CsMnCl<sub>3</sub> (Pm-3m, No. 221), +3% biaxial strain in (001), no Poisson relaxation / PET-OMat-S (machine-learned potential) / elastic strain energy 10.19 meV atom⁻¹ / direction-averaged in-plane stress σ<sub>ip</sub> (positive for tension) 1.831 GPa
K2CdTiO4 (I-4), +1.12% shear strain between [001] and [110] / r2SCAN+D3(BJ)-ATM / elastic strain energy 0.141 meV atom⁻¹ / tangential stress 0.237 GPa
MoSiGe (P3<sub>2</sub>12, No. 153), (11-20) biaxial strain, ε = -1.5% / PET-MAD-S 1.6 (machine-learned potential) / elastic strain energy 8.630 meV atom⁻¹ / direction-averaged in-plane stress σ<sub>ip</sub> (positive for tension) -6.681 GPa
Pb<sub>3</sub>SnSe<sub>3</sub>Te (Amm2, No. 38), (001) biaxial strain, ε = -2% / PET-MAD-S 1.6 (machine-learned potential) / elastic strain energy 6.135 meV atom⁻¹ / direction-averaged in-plane stress σ<sub>ip</sub> (positive for tension) -1.652 GPa
La<sub>2</sub>CuP<sub>2</sub>O (C2/m, No. 12), (001) biaxial strain, ε = -1% / MACE-MPA-0 (machine-learned potential) / elastic strain energy 2.234 meV atom⁻¹ / direction-averaged in-plane stress σ<sub>ip</sub> (positive for tension) -1.808 GPa
rock-salt YN (Fm-3m), +0.75% uniaxial strain along [001] / LDA / elastic strain energy 0.809 meV atom⁻¹ / uniaxial stress σ (positive in tension) 2.451 GPa
Sr3Ca3HfO8 (C2/m), +2% uniaxial strain along [001] / r2SCAN / elastic strain energy 2.813 meV atom⁻¹ / uniaxial stress σ (positive in tension) 2.953 GPa
Y3ZrRh4 (P4/mmm), +2% biaxial strain in the (001) plane, other dimensions held / PET-OMAD-S (machine-learned potential) / elastic strain energy 11.77 meV atom⁻¹ / direction-averaged in-plane stress σ<sub>ip</sub> (positive for tension) 4.825 GPa
C2I4O2Pt2 (C2/c), -1.5% biaxial strain in the (001) plane / rVV10 / elastic strain energy 0.470 meV atom⁻¹ / direction-averaged in-plane stress σ<sub>ip</sub> (positive for tension) -0.172 GPa
In<sub>3</sub>GaAs<sub>2</sub>Sb<sub>2</sub> (Pmm2, No. 25), under uniaxial strain of +0.5% in the [010] direction / PBEsol / elastic strain energy 0.099 meV atom⁻¹ / uniaxial stress σ (positive in tension) 0.344 GPa
Pb<sub>2</sub>AlNbO<sub>6</sub> (Fm-3m, No. 225), under uniaxial strain of -1.2% in the [110] direction / SevenNet-0+D3(BJ) (machine-learned potential) / elastic strain energy 1.207 meV atom⁻¹ / uniaxial stress σ (positive in tension) -2.633 GPa
C12H8O4S4 (C2221), +2.4% biaxial strain in the (001) plane, other dimensions held / r2SCAN+D3(BJ) / elastic strain energy 1.928 meV atom⁻¹ / direction-averaged in-plane stress σ<sub>ip</sub> (positive for tension) 0.991 GPa